First-principles data

- MgGaAlO4 (magnesium gallium aluminum oxide) (space group Cm), neutral O vacancy (V_O) (site 3 of 6), calculated in a cell of 28 atoms: PBEsol calculated widest gap near the Fermi level 2.270 eV, calculated gap between filled and empty levels 2.270 eV
- cadmium(II) oxide(0001) slab (space group P63/mmc), 9.5 Å thick layer: HSE06 calculated band gap 1.65 eV; vs measured: bulk CdO (rocksalt, Fm-3m): band gap 0.84 eV (300 K, indirect)
- Pt5NiGeSi2(010) slab (space group Amm2), 5.8 Å thick layer: r²SCAN+rVV10 density of states within about 0.2 eV of the Fermi level 0.506 states/eV per atom
- Ba2NiF6 (barium nickel fluoride) (space group P-3m1), (10-10) slab, 9.9 Å thick layer: SOGGA largest spin moment on one atom 1.658 μB
- YMnAlS4 (yttrium manganese aluminum sulfide) (space group Imma), neutral Y vacancy (V_Y), calculated in a cell of 28 atoms: PBEsol (remark: not the ground state) mean outward shift of the defect site's first shell of neighbours -0.106 Å, largest shift of a host atom 0.287 Å
- Co-Al compound Co3Al4 (space group R3m), (11-20) slab, 5.4 Å thick layer: MEAM (force field) surface energy 1.55 J/m2
- caesium hexafluoroplatinate(IV) (space group Fm-3m), (110) slab, 12.7 Å thick layer: PBEsol calculated band gap 2.44 eV
- NiRhF6 (space group R-3), (10-10) surface, 5.7 Å film: HSE12s largest spin moment on one atom 1.833 μB
- Ba2PdCuP2 (barium palladium copper phosphide) (space group P-6m2), (11-20) slab, 8.3 Å thick layer: PBEsol calculated band gap 0.00 eV
- Co-Pd compound Co4Pd3 (space group Immm), (110) slab, 10.5 Å thick layer: r2SCAN net moment 1.22 μB/atom
- La-Pt compound LaPt4 (space group I4/mmm): HSE06 energy of formation -0.59 eV/atom
- Mn-Fe compound MnFe4 (space group R-3m), (0001) slab, 12.1 Å thick layer: WC density of states within about 0.2 eV of the Fermi level 1.149 states/eV per atom, spin polarisation near the Fermi level 20.69 %, largest spin moment on one atom 2.837 μB
- Cd5Se2Te3(100) slab (space group Imm2), 9.0 Å thick layer: HSE06 mean distance to the nearest neighbour 2.672 Å, distance between the film's outermost nuclei 7.464 Å, shortest distance between two atoms 2.595 Å
- Zr-Co-Ga compound Zr3Co2Ga4 (space group C2/m), (110) slab, 14.9 Å thick layer: MACE-MPA-0 (machine-learned potential) surface energy 1.79 J/m2
- MgZn7O8 (space group R3m), Co substituting for Zn (site 4 of 7), 1 in 21: PBEsol substitution energy 1.91 eV
- KCrC4H4O10 (space group C2/m): r²SCAN+rVV10 largest spin moment on one atom 2.559 μB
- Ti2TaNbO8 (titanium tantalum niobium oxide) (space group Immm), (001) slab, 10.1 Å thick layer: HSE06 net moment 0.12 μB/atom
- La-Ir-Pd compound La3Ir7Pd2 (space group C2/m), Pt substitutional on Ir (Pt_Ir) (6-fold site), 1-in-21 replacement: optB88-vdW (remark: doubtful: it includes the strain energy of another functional's geometry) substitution energy -0.64 eV
- Al2Si2O7 (space group C2/m): vdW-DF3-opt2 calculated band gap 5.45 eV
- La2MnAuN (lanthanum manganese gold nitride) (space group P4/mmm): r²SCAN+rVV10 energy of formation -0.93 eV/atom
- lanthanum vanadium trioxide, (100)-oriented slab, roughly 8 angstroms thick: HSE06 (remark: not the ground state) net moment 0.40 μB/atom
- TaMo2ReSe8 (tantalum molybdenum rhenium selenide) (space group Pmm2), neutral Se vacancy (V_Se) (next to 2 Mo and 1 Re), calculated in a cell of 24 atoms: rVV10 density of states within about 0.4 eV of the Fermi level 0.453 states/eV per atom, net spin moment of the cell 0.000 μB, largest spin moment on one atom 0.000 μB
- TaPtSi (tantalum platinum silicide) (space group Pnma): LAK (remark: doubtful: it includes the strain energy of another functional's geometry) energy of formation -0.72 eV/atom
- Pd-Au compound PdAu (space group Pmma), (100) slab, 4.7 Å thick layer: PBEsol surface energy 1.33 J/m2